Computed values

intermetallic Hf₂Pd₂In (P4/mbm) was studied in TASK (remark: not checked against measurements; the lattice has imaginary phonons at 295 K in one or more functionals), where its (ρ₀λ)_a, constant mean free path equals 34.1 ×10⁻¹⁶ Ω m², its product of bulk resistivity and electron mean free path for current along c, with constant mean free path equals 8.18 ×10⁻¹⁶ Ω m² and its directionally averaged resistivity–mean free path product, constant-λ approximation equals 16.6 ×10⁻¹⁶ Ω m².
Ta(NMe2)5 adsorbed on bare Co(0001) (coverage 0.68 × 10¹⁴ cm⁻², molecular state) was studied in r²SCAN+rVV10, where its E_def(surface) equals 0.02 eV, its adsorbate deformation energy equals 0.08 eV, its interaction energy between the deformed adsorbate and the deformed surface equals -1.40 eV and its Ec^nl contribution to E_ads equals -0.90 eV.
The (0001) intrinsic stacking fault with ...ABABCACA... stacking in BN (P6₃mc) was studied in HSE06 on r²SCAN geometries, where its potential energy offset for electrons across the fault, cation-face side minus anion-face side equals -0.082 eV.
The initial uptake of bis(ethylcyclopentadienyl)ruthenium after the inhibitor acetic acid (100 Pa; a full layer wherever it stays) on clean Ru(0001) vs. methylated amorphous SiO₂ as a proxy for SiOCH, with Si-CH₃ and OH densities of 2.8 and 1.4 nm⁻² (precursor pressure of 10 Pa) was studied in transition-state theory on r²SCAN+rVV10 (no better than guessing on published processes) (remark: this method missed its lab check on sticking probabilities; first steps on ideal surfaces, not a film's selectivity; one patch of a glass that a learned potential made; the slab may have a lower form; this approach missed its lab check on selectivity; uptake on Ru(0001) is rough), where its decadic logarithm of the uptake rate ratio r(Ru(0001))/r(SiOCH) at 150 °C equals -9.9, its decadic logarithm of the uptake rate ratio r(Ru(0001))/r(SiOCH) at 250 °C equals -9.1 and its decadic logarithm of the uptake rate ratio r(Ru(0001))/r(SiOCH) at 350 °C equals -8.5.
Within r²SCAN+rVV10, the reaction O-H* + InMe3 → O-InMe2* + CH4 (first ligand exchange) on hydroxylated anatase TiO2(001), with 4.7 terminal OH per nm² (1.28 nm² cell) (remark: this method missed its lab check on barriers) is found to have an activation energy from the adsorbed state of 0.37 eV and an energy of the transition state above the separated reactants of -0.60 eV.
the Sc-rich antiphase boundary on (1 0 0) with displacement vector 1/2[1 -1 0] in L12 Al3Sc was studied in PBEsol (remark: not checked against measurements), where its antiphase domain boundary energy at the elemental aluminum chemical potential equals 1.023 J/m2.
gaseous HfF2Cl (name: chlorodifluorohafnium) was studied in ωB97M-V without VV10//ωB97X-D3(BJ), where its permanent dipole moment equals 0.08 D.
Within transition-state theory on ωB97M-V//PBE0-D3(BJ), the gas-phase reaction ZnHBr → Zn + HBr (remark: not checked against measurements; the program warned about an electronic state) is found to have a log10 of the high-pressure-limit unimolecular rate constant k∞ in s⁻¹ at 200 °C of -17.3, a log10 of the high-pressure-limit unimolecular rate constant k∞ in s⁻¹ at 300 °C of -11.8 and a log10 of the high-pressure-limit unimolecular rate constant k∞ in s⁻¹ at 400 °C of -7.9.
the gas-phase ion-pair formation e⁻ + MgEt(NH2) → Mg(NH2)⁻ + C2H5⁺ + e⁻ was studied in ωB97M-V//ωB97X-D3(BJ) (remark: not checked against measurements), where its thermochemical threshold at 0 K equals 9.43 eV.
Within HSE06, a lone S adatom on free-standing phosphorene-like (puckered) monolayer SnS (remark: such sites, shapes and spins missed their lab check) is found to have a net spin polarization N_↑ − N_↓ in the +2 charge state of 0.0 μ_B, a net spin polarization N_↑ − N_↓ in the +1 charge state of 1 μ_B, a net spin polarization N_↑ − N_↓ in the 0 charge state of 0.0 μ_B, a net spin polarization N_↑ − N_↓ in the -1 charge state of 1 μ_B and a net spin polarization N_↑ − N_↓ in the -2 charge state of 0.0 μ_B.
single Pt atom on suspended pristine single-layer h-BN, 6% biaxial tension applied was studied in rev-vdW-DF2 on r²SCAN+rVV10 geometries (remark: the same calculation in r2SCAN+rVV10 missed its lab check), where its Eb at the lowest-energy site, relative to the free atom (positive = bound) equals 2.23 eV and its transition-state energy relative to the isolated atom, for passage through the sheet equals 1.42 eV.
The reaction Mo(cht)(CO)3 → Mo(cht)(CO)2* + CO (Mo(cht)(CO)3 = tricarbonyl(cycloheptatriene)molybdenum) on Si(100)-(2×1) with two H per dimer, one on each dimer atom (lateral cell area 1.18 nm², under 10 Pa of gas) was studied in transition-state theory on HSE06-D3(BJ)//r²SCAN+rVV10 (remark: r2SCAN+rVV10 missed its lab check on sticking probabilities; with estimated vibrations), where its Arrhenius Ea of the reaction from the adsorbed state at 250 °C equals 1.56 eV, its log10 of the rate constant from the adsorbed state in s⁻¹ at 250 °C equals -2.0, its log10 of the reverse rate constant in s⁻¹ at 250 °C equals 5.4 and its base-10 logarithm of the reactive sticking coefficient, 250 °C equals -14.2.
Within rev-vdW-DF2//r²SCAN+rVV10, HfCl4 adsorbed on a full inhibitor layer of aniline (bound by aniline → C6H6N* + ½ H2; 3.9 per nm²), less one molecule per cell, on clean (100) facet of Cu (slab cell with a surface area of 1.01 nm²) (remark: not checked against measurements; the inhibitors move aside, over an unknown barrier) is found to have an adsorption energy for molecular (undissociated) adsorption, negative if favourable of -1.52 eV.
An interstitial N atom in B1 MgO (minimum-energy geometry along the jump path) was studied in PBEsol (remark: a rival form or path lies close; not checked against measurements), where its relaxation volume at charge -1, Fermi level at the top of the valence band equals 17.8 Å³ and its relaxation volume in charge state -1 with the Fermi level at the conduction band minimum equals 8.0 Å³.
Within PBEsol ΔSCF on r²SCAN+rVV10 geometries, an N atom (in FN; bonded to F, and to 3 Ru of the surface) of reacted NF3 (split into FN (on Ru) and 2 × F (on Ru)) on O-precovered Ru(0001) (0.25 ML, hcp sites, 2×2) (areal coverage of 0.99 per square nanometer) (remark: not checked against measurements; other products may be lower) is found to have an EB(N 1s) + Φ(adsorbate-free surface) − EB(N 1s of N bonded to 3 F in gas-phase NF₃) of -9.53 eV.
Pd at the Si position in β-Si₃N₄ was studied in HSE06, where its d_min(Pd–N), q = -2 equals 2.03 Å, its distance of the Pd atom from the lattice site, charge -2 equals 0.20 Å, its d_min(Pd–N), q = -3 equals 2.00 Å, its distance of the Pd atom from the lattice site, charge -3 equals 0.45 Å, its d_min(Pd–N), q = -4 equals 2.03 Å and its distance of the Pd atom from the lattice site, charge -4 equals 0.74 Å.
Within r²SCAN + dilute-defect thermodynamics with r²SCAN vibrations, a missing Ta atom in intermetallic Al₃Ta (I4/mmm) (D0₂₂ phase) (remark: this method missed its lab check on diffusion in compounds) is found to have a log₁₀ of the thermal-equilibrium defect concentration per lattice site at 400 °C at exact stoichiometry of -10.0, a log10 of the equilibrium defect concentration per lattice site at 400 °C with 0.2 at.% excess Al of -2.6 and a log10 of the equilibrium defect concentration per lattice site at 400 °C with 0.2 at.% excess Ta of -15.6.
Al substituting for Sc at the coincidence interface of Al3Sc(111) with N-terminated WC-type TaN(0001) (one antisite atom per 0.87 nm², matched at 1:4 surface cells, rotated by 0°, TaN strained by -1.6% and -1.6%) was studied in RPBE (remark: not checked against measurements; an idealized interface, with no sites tried inside the TaN), where its ΔE_seg for the lowest-energy segregation site, bulk Al₃Sc substitutional reference (negative = attractive) equals -0.81 eV.
Sc-doped polar orthorhombic (Pca2_1) HfO₂ with Sc on 6.25% of cation sites, compensating vacancies on 1.56% and uncompensated vacancies on 3.12% of the O sites (zero pressure, single Hf₃₀Sc₂O₆₁ SQS realization, uniform (no nucleation or domain walls) switching through the tetragonal phase) was studied in PBEsol (remark: not checked against measurements), where its polarization switching barrier equals 62.2 meV per formula unit, its reaction energy of polarization switching, E_final − E_initial, without dopant rearrangement equals 13.8 meV per formula unit and its Ps = ΔP/2 along the c axis equals 50.6 μC cm⁻².
As solute atom at an P lattice site, coherent TB on (111), in indium phosphide (InP) (F4̄3m) (rotation-type twin, net charge 0, vs. the equivalent bulk site) was studied in PBEsol on rescaled r²SCAN geometries (VASP) (remark: not checked against measurements), where its site energy ΔE in a hexagonal (h) stacking environment, 1.3 Å from the centre of the planar defect towards the cation-terminated face equals 0.000 eV and its site energy at 2.1 Å from the fault center toward the anion face (cubic stacking) equals 0.001 eV.
A missing Mo atom in intermetallic Al₅Mo (R3̄c) was studied in PBEsol + defect scattering theory (remark: not checked against measurements), where its orientationally averaged specific residual resistivity (dilute limit) equals 87.6 μΩ cm per at.%.
Within r²SCAN+rVV10 on rescaled rev-vdW-DF2 geometries, Cu substituting for one Pt atom at a depth of 1.0 Å in Si-terminated PtSi(011) (indexed with b < a < c) (remark: the same calculation in rev-vdW-DF2 missed its lab check on pure metals) is found to have a substitution energy of Cu for Pt relative to bulk Cu and bulk Pt of 1.60 eV and a segregation energy E_seg with respect to the same type of site at a depth of 4.0 Å (negative if this site is favoured) of 0.04 eV.
Within HISS, N at the O position in β-Ga₂O₃ (at the O site with 3 Ga neighbors (average distance 1.91 Å), spin moment 0 μB in the +3 charge state and 1 μB in the +2 charge state, with the +3 charge state in a metastable structure) (remark: one charge is never the lowest (negative U); a lower electronic state was found) is found to have a configuration coordinate displacement ΔQ for the +3/+2 transition of 3.10 amu^½ Å and a largest single-atom relaxation between charge states +3 and +2 of 0.22 Å.
Mg-W co-doped wurtzite GaN with 37.5% Mg and 12.5% W on the cation sites (stress-free, Ga₂₄Mg₁₈W₆N₄₈ SQS supercell, one configuration) was studied in r²SCAN+rVV10, where its volume/cation equals 24.43 Å³, its c/a ratio equals 1.574 and its ⟨u⟩ equals 0.3900.